DFT results

DFT-r2SCAN run on Mn₂AlSi in I4/mmm finished: rms displacement of Mn along c at 298 K = 0.076 Å, Mn RMS displacement ⊥ c at 298 K = 0.068 Å, rms displacement of Al along c at 298 K = 0.069 Å, Al RMS displacement ⊥ c at 298 K = 0.072 Å, rms displacement of Si along c at 298 K = 0.076 Å, Si RMS displacement ⊥ c at 298 K = 0.068 Å
r²SCAN+rVV10 run on In2TeSe4 in I4/m finished: rms displacement of In along c at 298 K = 0.094 Å, In RMS displacement ⊥ c at 298 K = 0.144 Å, rms displacement of Te along c at 298 K = 0.107 Å, Te RMS displacement ⊥ c at 298 K = 0.129 Å, rms displacement of Se along c at 298 K = 0.122 Å, Se RMS displacement ⊥ c at 298 K = 0.120 Å
r²SCAN+U run on AgNiF₆ in P2₁/c finished: √⟨u_a²⟩ of Ag at 298 K = 0.079 Å, square root of the b-axis mean-square displacement of Ag at 298 K = 0.077 Å, rms displacement of Ag along c at 298 K = 0.077 Å, √⟨u_a²⟩ of Ni at 298 K = 0.077 Å, square root of the b-axis mean-square displacement of Ni at 298 K = 0.074 Å, rms displacement of Ni along c at 298 K = 0.079 Å
DFT-r2SCAN run on AgRuTeO₆ in P3̄1c finished: rms displacement of Ag along c at 298 K = 0.104 Å, Ag RMS displacement ⊥ c at 298 K = 0.104 Å, rms displacement of Ru along c at 298 K = 0.097 Å, Ru RMS displacement ⊥ c at 298 K = 0.066 Å, rms displacement of Te along c at 298 K = 0.092 Å, Te RMS displacement ⊥ c at 298 K = 0.066 Å